TiVN (P4/nmm, No. 129) | GGA-PBEsol | electronic DOS in a window of about ±0.2 eV centered on the Fermi energy: 0.467 states/eV per atom